DFT results

| Compound | Space group | System | Theory | Result | measured |
|---|---|---|---|---|---|
| InLiSiO₄ olivine | - | - | r2SCAN+rVV10 | mean electron effective mass 0.42 m_e | - |
| TiBa₃O₅ | P6₃mc | - | r²SCAN | density 5.04 g/cm³; energy above competing phases 14 meV/atom; cohesive energy 5.94 eV/atom | - |
| Th₂GeS | P4/nmm | (001) slab | PBE | surface energy 0.77 J/m2 | - |
| antimony phosphate | C2/c | - | r²SCAN | density 4.98 g/cm³; energy above competing phases 124 meV/atom; cohesive energy 4.78 eV/atom | SbPO4 (P21/m): density 4.45 g/cm³ (X-ray density) |
| Si: silicon with 4 H added, structure 2704d3 | - | - | PBEsol | energy from the start -2.73 eV | - |
| PdBaP | P2₁3 | (110) slab | r²SCAN | work function 1.94 eV | - |
| Co₂Y₂I | P6̄m2 | (0001) slab | r²SCAN | surface energy 0.44 J/m2 | - |
| Hg₂GeO₄ | Fddd | - | r²SCAN | net magnetic moment 0.00 μB/atom | - |
| AuAgO₂ | C2/m | - | r2SCAN+rVV10 | volume 14.0 Å³/atom | - |
| CaGaGeH | P3m1 | (0001) surface | r2SCAN+rVV10 | surface energy 0.80 J/m2 | - |
| SrBNCl₂ | P321 | - | GW (G₀W₀@r2SCAN) | theoretical band gap 5.68 eV | - |
| ThMgSr₃O₆ | R3̄c | - | the learned potential PET-MAD, at its own relaxed structure and not DFT's | volume in a learned potential, at its own relaxed structure 15.00 Å³ per atom; formation energy in a learned potential, at its own relaxed structures -3.209 eV per atom; energy above rivals in a learned potential, at its own relaxed structures 107 meV per atom | - |